First-principles data

| Compound | Space group | System | Theory | Remark | Result |
|---|---|---|---|---|---|
| Si | - | (Zn_Si–Fe_i) defect complex, charge -1, spin 3/2, about C3v symmetry, nucleus: Si with 4 Si at 2.35 to 2.36 Å, 4.61 Å from the atom with the most spin, mean of 3 alike | r²SCAN on HSE06 geometries | - | net unpaired spin inside the atomic Voronoi polyhedron 0.004 electrons |
| 4H-SiC | - | point defect Ti_i, 4H polytype, charge +3, spin 1/2, about Cs symmetry, nucleus: Si with 4 C at 1.77 to 2.04 Å and 1 Ti at 2.31 Å, 2.31 Å from the atom with the most spin, mean of 2 alike | r²SCAN on HSE06 geometries | a mean over unlike nuclei or directions | net unpaired spin inside the atomic Voronoi polyhedron 0.014 electrons |
| monoclinic HfO2 | P21/c | interstitial H next to interstitial O, charge 0, spin 1/2, about C1 symmetry, nucleus: Hf with 7 O at 2.03 to 2.26 Å, 2.19 Å from the atom with the most spin | DFT-HSE06 | this charge is never the stable one | net unpaired spin inside the atomic Voronoi polyhedron -0.010 electrons; l = 1 component of the spin population in the atom's PAW sphere -0.001 electrons; d-projected spin magnetization within the atom's PAW sphere -0.010 electrons |